Computed values

With r2SCAN meta-GGA, we obtain for the (10-11) surface of Ti2Ru3As2 (R3m) (ending in As over Ru, Ti, Ru, As and Ru and, on the other side, ending in Ti over Ru, As, Ru, Ti and Ru) a surface energy averaged over both terminations of 2.04 J m⁻² and a mean tensile surface stress averaged over in-plane directions of 1.8 N/m. Calculations on the (001) surface of Sr2InTaO6 (P21/c) (ending in 2 O over InTa and, on the other side, ending in O over 2 Sr) with r2SCAN meta-GGA yield a surface energy averaged over both terminations of 1.26 J m⁻², an energy of occupied surface states above the valence band maximum of 0.69 eV, a bulk CBM minus lowest unoccupied surface-state energy of 0.97 eV and a mean tensile surface stress averaged over in-plane directions of 1.5 N/m. Calculations on a (111)-oriented surface of tetragonal C12H16AgBF4N4O2 (P-4) (terminated by N (out of CN), with 2 H (out of CH2N), half a layer of C, HF, H, C3H3, half a layer of H and CH beneath and, on the other side, terminated by half a layer of H, with 2 H, half a layer of C, CN (out of CH2N), H, C (out of CN) and H beneath) with r2SCAN+rVV10 yield a surface energy averaged over both terminations of 0.21 J m⁻², a bulk CBM minus lowest unoccupied surface-state energy of 0.37 eV and a mean tensile surface stress averaged over in-plane directions of 0.1 N/m. With r2SCAN+U, we obtain for a (001)-oriented surface of perovskite Mn2CrSbO6 (Mn2O2-terminated, with 2 O beneath and, on the other side, terminated by 2 O, with CrSb beneath) a surface energy averaged over both terminations of 1.39 J m⁻², an energy of occupied surface states above the valence band maximum of 0.55 eV, a bulk CBM minus lowest unoccupied surface-state energy of 0.84 eV and a mean tensile surface stress averaged over in-plane directions of 0.8 N/m. With r2SCAN meta-GGA, we obtain for the (11-1) surface of Cu2ZnSiSe3S (Cm) (ending in half a plane of Zn over S and, on the other side, ending in half a plane of Zn over Se) a surface energy averaged over both terminations of 0.53 J m⁻² and a mean tensile surface stress averaged over in-plane directions of -0.4 N/m. With r2SCAN meta-GGA, we obtain for a (10-11)-oriented surface of rhombohedral Ba7CaIr2O12 (R32) (Ba-terminated, with O beneath and, on the other side, O-terminated, with 2 Ba beneath) (remark: The ionisation energy lies outside the usual range, so it may be wrong) a surface energy averaged over both terminations of 0.85 J m⁻² and a mean tensile surface stress averaged over in-plane directions of 0.7 N/m. With r2SCAN meta-GGA, we obtain for a (001)-oriented surface of tetragonal Ti2MoSn (P4/mmm) (Ti-terminated, with Mo beneath and, on the other side, Sn-terminated, with Ti beneath) a surface energy averaged over both terminations of 1.67 J m⁻² and a mean tensile surface stress averaged over in-plane directions of 3.7 N/m. With r2SCAN meta-GGA, we obtain for a (001)-oriented surface of orthorhombic La3Au4Ge4 (Immm) (terminated by half a layer of La, with 2 Au beneath and, on the other side, terminated by half a layer of La, with LaGe2 beneath) a surface energy averaged over both terminations of 1.15 J m⁻² and a mean tensile surface stress averaged over in-plane directions of 0.8 N/m. Calculations on the (101) surface of ScAg2 (I4/mmm) (ending in half a plane of Ag over Ag and, on the other side, ending in half a plane of Ag over Sc) with r2SCAN meta-GGA yield a surface energy averaged over both terminations of 1.57 J m⁻² and a mean tensile surface stress averaged over in-plane directions of 1.2 N/m. With r2SCAN meta-GGA, we obtain for a (100)-oriented surface of beta-iron monoboride (Pnma) (Fe-terminated, with B beneath) a surface energy averaged over both terminations of 2.96 J m⁻² and a mean tensile surface stress averaged over in-plane directions of 0.6 N/m. With r2SCAN meta-GGA, we obtain for a (010)-oriented surface of orthorhombic TaNi3 (Pmmn) (terminated by 2 Ni, with TaNi beneath and, on the other side, TaNi-terminated, with 2 Ni beneath) a surface energy averaged over both terminations of 2.94 J m⁻² and a mean tensile surface stress averaged over in-plane directions of 2.1 N/m. Calculations on the (10-14) surface of Zn2InSbO6 (R3) (ending in half a plane of O over O, O and 2 Zn and, on the other side, ending in half a plane of O over O and 2 O) with r2SCAN meta-GGA yield a surface energy averaged over both terminations of 1.37 J m⁻² and a mean tensile surface stress averaged over in-plane directions of 1.9 N/m. With r2SCAN+rVV10, we obtain for a (110)-oriented surface of tetragonal Cu2MgSnTe4 (I-4) (Te-terminated, with CuMg beneath and, on the other side, Te-terminated, with CuSn beneath) a surface energy averaged over both terminations of 0.53 J m⁻² and a mean tensile surface stress averaged over in-plane directions of 0.4 N/m. With r2SCAN meta-GGA, we obtain for a (011)-oriented surface of orthorhombic La2PdCu (Amm2) (La-terminated, with Pd beneath and, on the other side, La-terminated, with Cu beneath) a surface energy averaged over both terminations of 1.05 J m⁻² and a mean tensile surface stress averaged over in-plane directions of 1.4 N/m. With r2SCAN meta-GGA, we obtain for the (212) surface of Ba13Bi11O36 (P-1) (ending in 2 O over 4 O and, on the other side, ending in O over Ba12O10) a surface energy averaged over both terminations of 0.77 J m⁻² and a mean tensile surface stress averaged over in-plane directions of 0.6 N/m. Calculations on the (001) surface of Ag2Ga2TeS3 (C2) (ending in Ag over Te and, on the other side, ending in S over Ga) with r2SCAN meta-GGA yield a surface energy averaged over both terminations of 0.35 J m⁻² and a mean tensile surface stress averaged over in-plane directions of 0.2 N/m. Calculations on the (10-11) surface of Ti2CN (R-3m) (ending in N over Ti and, on the other side, ending in Ti over C) with r2SCAN meta-GGA yield a surface energy averaged over both terminations of 3.16 J m⁻² and a mean tensile surface stress averaged over in-plane directions of -0.3 N/m. With r2SCAN meta-GGA, we obtain for a (11-21)-oriented surface of hexagonal LiEu4(CN2)3I3 (P6_3/mmc) (N-terminated, with I, Eu, N, LiC2 (out of LiC3), N, Eu, I, N and Eu2I beneath and, on the other side, N-terminated, with C (out of LiC3) and N beneath) a surface energy averaged over both terminations of 0.58 J m⁻² and a mean tensile surface stress averaged over in-plane directions of 0.0 N/m. Calculations on a (10-11)-oriented surface of rhombohedral Zr3Pd4 (R-3) (Pd-terminated, with Zr2Pd beneath and, on the other side, Pd-terminated, with Zr beneath) with r2SCAN meta-GGA yield a surface energy averaged over both terminations of 1.81 J m⁻² and a mean tensile surface stress averaged over in-plane directions of 1.6 N/m. Calculations on a (001)-oriented surface of orthorhombic YAlGe (Cmcm) (Al-terminated, with YGe beneath and, on the other side, YGe-terminated, with Al beneath) with r2SCAN meta-GGA yield a surface energy averaged over both terminations of 1.16 J m⁻² and a mean tensile surface stress averaged over in-plane directions of 1.2 N/m. Calculations on a (11-1)-oriented surface of monoclinic Li2SnSe3 (Cc) (terminated by 2 Se, with 2 Li beneath and, on the other side, Sn-terminated, with Li beneath) with r2SCAN+rVV10 yield a surface energy averaged over both terminations of 0.49 J m⁻², an energy of occupied surface states above the valence band maximum of 0.39 eV and a mean tensile surface stress averaged over in-plane directions of 0.4 N/m. Calculations on the (001) surface of Cr3C2 (Cmcm) (ending in CrC over Cr and, on the other side, ending in Cr over C) with r2SCAN meta-GGA yield a surface energy averaged over both terminations of 2.18 J m⁻² and a mean tensile surface stress averaged over in-plane directions of 0.7 N/m. Calculations on a (0001)-oriented surface of trigonal KCdZn2(BO3)2F (P-31c) (Zn-terminated, with BO3 beneath and, on the other side, KF-terminated, with Zn beneath) with r2SCAN meta-GGA yield a surface energy averaged over both terminations of 0.40 J m⁻² and a mean tensile surface stress averaged over in-plane directions of 0.3 N/m. Calculations on a (001)-oriented surface of orthorhombic Y4Pd3Si (Pmm2) (Y-terminated, with Pd, Pd, Y, Y and Si beneath and, on the other side, Y-terminated, with Pd beneath) with r2SCAN meta-GGA yield a surface energy averaged over both terminations of 0.98 J m⁻² and a mean tensile surface stress averaged over in-plane directions of 1.4 N/m.